Calculated properties

We ran r2SCAN+rVV10 on FrCdCmSe3 (space group Cmcm) and found that its largest spin moment within a sphere is 6.76 μB and its best other order less best altermagnet is -5.4 meV per magnetic atom.
When RbBa2US5 (space group Immm) is calculated with r2SCAN+rVV10, the electron mass (along a) is 3.4 m_e, the electron mass (along c) is 4.6 m_e and the electron mass (along b) is 7.0 m_e.
We ran r2SCAN on Ba2Au2In (space group P4/mbm) and found that its calculated band gap with spin-orbit coupling is 0.00 eV.
When Ca3Pt2Si4 (space group C2/m) is calculated with r2SCAN, the colour CIELAB (L*) is 74, the colour CIELAB (a*) is -6, the colour CIELAB (b*) is 8 and the colour CIELAB (C*) is 10.
When Ba3PbBr8 (space group I4/mmm) is calculated with r2SCAN + spin-orbit coupling, the valence spin splitting is 0.00 meV, the valence spin splitting coefficient α is 0.00 eV Å, the conduction spin splitting is 0.00 meV and the conduction spin splitting coefficient α is 0.00 eV Å.
When Rb2LiAsO4 (space group Cmc21) is calculated with r2SCAN, the quadrupole coupling size (As) is 12.3 MHz and the highest NQR line (As) is 6.49 MHz.
When Zr3RhPd2Zn3 (space group P-62m) is calculated with r2SCAN, the volume is 17 Å³/atom.
We ran r2SCAN+rVV10 shifted to the HSE06 gap on SrInAlS4 (space group Cmcm) and found that its refractive index at 589 nm (along a) is 2.14, its refractive index at 589 nm (along b) is 2.24 and its refractive index at 589 nm (along c) is 2.26.
We ran r2SCAN on La2Pd3AuSn4 (space group P-4m2) and found that its plasma frequency is 4.82 eV, its rms Fermi velocity is 6.94 ×10⁵ m/s, its resistivity times mean free path is 15.1 ×10⁻¹⁶ Ω m², its lowest plasma frequency is 4.20 eV, its highest plasma frequency is 5.10 eV and its resistivity times mean free path along best axis is 13.4 ×10⁻¹⁶ Ω m².
When BaLa3Te4 (space group Cmmm) is calculated with r2SCAN+rVV10, the resistivity times mean free path along worst axis is 22.3 ×10⁻¹⁶ Ω m².
When C7H9Br4NTi (space group Aea2) is calculated with r2SCAN+rVV10, the volume is 14 Å³/atom.
We ran r2SCAN+U on Ba4Sn3VO12 (space group I4/mmm) and found that its volume is 14 Å³/atom.
We ran r2SCAN on Hf2IrIn (space group P4/mmm) and found that its mean interband ε2 from 800 to 2500 nm is 30.
We ran r2SCAN+U on Sr2Co2O5 (space group P4/mmm) and found that its electron mass (in the ab plane) is 0.72 m_e and its electron mass (along c) is 1.0 m_e.
We ran r2SCAN on Ni3Ir (space group C2/m) and found that its volume is 12 Å³/atom.
We ran r2SCAN+U on Ba2Co3F10 (space group C2/m) and found that its largest spin moment within a sphere is 2.63 μB.